According to r2SCAN+rVV10//rev-vdW-DF2, surface-bound NbBr4 on silicon-terminated NbSi2(10-12) (remark: the same calculation in rev-vdW-DF2 missed its lab check on binding energies) has a harmonic Gibbs free energy of adsorption at 10 Pa and 200 °C of -1.82 eV, a harmonic Gibbs free energy of adsorption at 10 Pa and 300 °C of -1.53 eV and a harmonic Gibbs free energy of adsorption at 10 Pa and 400 °C of -1.23 eV.
According to RPBE//rev-vdW-DF2, CH2NH on the (111) surface of iridium (remark: the same calculation in rev-vdW-DF2 missed its lab check on binding energies) has a harmonic Gibbs free energy of adsorption at 10 Pa and 200 °C of 0.40 eV, a harmonic Gibbs free energy of adsorption at 10 Pa and 300 °C of 0.68 eV and a harmonic Gibbs free energy of adsorption at 10 Pa and 400 °C of 0.95 eV.
According to optB88-vdW//rev-vdW-DF2, Al(CH3CH(CH3)O)(N(CH3)2)2 adsorbed on Al-terminated γ-TiAl(110) (remark: the same calculation in rev-vdW-DF2 missed its lab check on binding energies) has a harmonic Gibbs free energy of adsorption at 10 Pa and 200 °C of -1.42 eV, a harmonic Gibbs free energy of adsorption at 10 Pa and 300 °C of -1.06 eV and a harmonic Gibbs free energy of adsorption at 10 Pa and 400 °C of -0.71 eV.
According to RPBE//rev-vdW-DF2, MoO2 on the (110) surface of molybdenum (remark: the same calculation in rev-vdW-DF2 missed its lab check on binding energies; some starts fell apart, so it may be short-lived) has a harmonic Gibbs free energy of adsorption at 10 Pa and 200 °C of -3.36 eV, a harmonic Gibbs free energy of adsorption at 10 Pa and 300 °C of -3.06 eV and a harmonic Gibbs free energy of adsorption at 10 Pa and 400 °C of -2.78 eV.
At the rev-vdW-DF2 level, ZrI3 adsorbed on Si-terminated ZrSi2(021) (axes c < a < b) (remark: this method missed its lab check on binding energies) shows a harmonic Gibbs free energy of adsorption at 10 Pa and 200 °C of -2.61 eV, a harmonic Gibbs free energy of adsorption at 10 Pa and 300 °C of -2.32 eV and a harmonic Gibbs free energy of adsorption at 10 Pa and 400 °C of -2.03 eV.
At the rev-vdW-DF2 level, surface-bound CH3 on aluminum-terminated Al3Ta(110) (remark: this method missed its lab check on binding energies) shows a harmonic Gibbs free energy of adsorption at 10 Pa and 200 °C of -0.99 eV, a harmonic Gibbs free energy of adsorption at 10 Pa and 300 °C of -0.77 eV and a harmonic Gibbs free energy of adsorption at 10 Pa and 400 °C of -0.55 eV.
At the optB88-vdW//rev-vdW-DF2 level, CH3CH2CH3 adsorbed on Al/Ni-terminated NiAl(110) (remark: the same calculation in rev-vdW-DF2 missed its lab check on binding energies) shows a harmonic Gibbs free energy of adsorption at 10 Pa and 200 °C of 0.71 eV, a harmonic Gibbs free energy of adsorption at 10 Pa and 300 °C of 0.92 eV and a harmonic Gibbs free energy of adsorption at 10 Pa and 400 °C of 1.13 eV.
At the r2SCAN+rVV10//rev-vdW-DF2 level, the 1,3-c-C6H8 adsorbate on Ni(111) (chd: 1,3-cyclohexadiene) (remark: the same calculation in rev-vdW-DF2 missed its lab check on binding energies) shows a harmonic Gibbs free energy of adsorption at 10 Pa and 200 °C of -0.66 eV, a harmonic Gibbs free energy of adsorption at 10 Pa and 300 °C of -0.38 eV and a harmonic Gibbs free energy of adsorption at 10 Pa and 400 °C of -0.11 eV.
At the rev-vdW-DF2 level, CH3NCH2 on (110)-oriented tetragonal MoSi2 with a mixed Mo/Si terminating layer (remark: this method missed its lab check on binding energies) shows a harmonic Gibbs free energy of adsorption at 10 Pa and 200 °C of -0.76 eV, a harmonic Gibbs free energy of adsorption at 10 Pa and 300 °C of -0.47 eV and a harmonic Gibbs free energy of adsorption at 10 Pa and 400 °C of -0.19 eV.
According to r2SCAN+rVV10//rev-vdW-DF2, I adatom on Si-terminated NiSi2(111) (remark: the same calculation in rev-vdW-DF2 missed its lab check on binding energies) has a harmonic Gibbs free energy of adsorption at 10 Pa and 200 °C of -1.60 eV, a harmonic Gibbs free energy of adsorption at 10 Pa and 300 °C of -1.40 eV and a harmonic Gibbs free energy of adsorption at 10 Pa and 400 °C of -1.19 eV.
At the optB88-vdW//rev-vdW-DF2 level, CH2CCH2 on the (0001) surface of ruthenium (remark: the same calculation in rev-vdW-DF2 missed its lab check on binding energies) shows a harmonic Gibbs free energy of adsorption at 10 Pa and 200 °C of -1.14 eV, a harmonic Gibbs free energy of adsorption at 10 Pa and 300 °C of -0.87 eV and a harmonic Gibbs free energy of adsorption at 10 Pa and 400 °C of -0.61 eV.
According to rev-vdW-DF2, the cyclo[CH(SiI3)CHCHCHCH] ring adsorbed on Si-terminated IrSi(011) (b < a < c setting) (remark: this method missed its lab check on binding energies) has a harmonic Gibbs free energy of adsorption at 10 Pa and 200 °C of -0.33 eV, a harmonic Gibbs free energy of adsorption at 10 Pa and 300 °C of 0.00 eV and a harmonic Gibbs free energy of adsorption at 10 Pa and 400 °C of 0.33 eV.
At the optB88-vdW//rev-vdW-DF2 level, SiCl3N(CH3)2 adsorbed on Ni-terminated δ-Ni2Si(100) (axes b < a < c) (remark: the same calculation in rev-vdW-DF2 missed its lab check on binding energies) shows a harmonic Gibbs free energy of adsorption at 10 Pa and 200 °C of -0.02 eV, a harmonic Gibbs free energy of adsorption at 10 Pa and 300 °C of 0.28 eV and a harmonic Gibbs free energy of adsorption at 10 Pa and 400 °C of 0.57 eV.
According to rev-vdW-DF2, the Al[CH3CH(CH2)CH3]2F adsorbate on the Al-terminated Al3Ti(110) slab (remark: this method missed its lab check on binding energies; some starts fell apart, so it may be short-lived) has a harmonic Gibbs free energy of adsorption at 10 Pa and 200 °C of -0.13 eV, a harmonic Gibbs free energy of adsorption at 10 Pa and 300 °C of 0.17 eV and a harmonic Gibbs free energy of adsorption at 10 Pa and 400 °C of 0.46 eV.
According to optB88-vdW//rev-vdW-DF2, surface-bound HF on silicon-terminated CoSi2(111) (remark: the same calculation in rev-vdW-DF2 missed its lab check on binding energies) has a harmonic Gibbs free energy of adsorption at 10 Pa and 200 °C of 0.69 eV, a harmonic Gibbs free energy of adsorption at 10 Pa and 300 °C of 0.87 eV and a harmonic Gibbs free energy of adsorption at 10 Pa and 400 °C of 1.06 eV.
According to r2SCAN+rVV10//rev-vdW-DF2, CH3NH2 on a C54 TiSi2(131) surface terminated by both Si and Ti atoms (indexed with a < b < c) (remark: the same calculation in rev-vdW-DF2 missed its lab check on binding energies) has a harmonic Gibbs free energy of adsorption at 10 Pa and 200 °C of -0.52 eV, a harmonic Gibbs free energy of adsorption at 10 Pa and 300 °C of -0.28 eV and a harmonic Gibbs free energy of adsorption at 10 Pa and 400 °C of -0.05 eV.